Calculated properties

compound, space group, system, method, EA [eV]
InSiS3, P-31m, "sheet, 3 layers", HSE06+D3, 4.29
monoclinic FeAsSe (010) surface, P21/c, thickness t = 5.8 Å, r2SCAN, 4.64